Within r²SCAN+rVV10, a-In0.17Ag0.05As0.21Se0.57 (remark: a learned potential made the glass; this method failed its lab check; its conductivities tend to be low) is found to have a k_AF (T = 300 K) of 0.180 W/(m·K) and a thermal diffusivity (300 K) of 0.125 mm²/s.